Calculated properties

triclinic C22H12N2O2S (No. 2), external pressure of 3 GPa / LDA (remark: doubtful: the cell may not be fully relaxed) / conduction-band effective mass: 3.68 m₀
triclinic C6H14F2N2O10Sn2 (No. 2), external pressure of 3 GPa / HSE06 (remark: doubtful) / conduction-band effective mass: 1.68 m₀
tetragonal Y2SeO6 (No. 121), (110)-plane biaxial strain: -2% / LDA / conduction-band effective mass: 0.69 m₀
Cs5AuO2Te (P4/mmm), +1.5% uniaxial strain along [001], other dimensions held / PBEsol / conduction-band effective mass: 0.55 m₀